- N_O with added H near the a-HfO2/a-InGaZn4O7 interface, distance from interface 1 into the amorphous InGaZn4O7: 0.5 Å: DFT (r2SCAN) (remark: one site in one model; the glass itself may hold the carrier; the passivant doesn't stay bonded at the defect; includes a wider rearrangement of the stack; its depth differs with its charge; the same calculation in HSE06 missed its lab check) +3/+2 trap level above the valence band edge of amorphous InGaZn4O7 0.73 eV, +3/0 trap level above the valence band edge of amorphous InGaZn4O7 0.71 eV